Computed values

Calculations on the (001) facet of ZnCuLuAs₂ [#10] with r²SCAN yield a surface energy per unit area of 0.5 J/m2.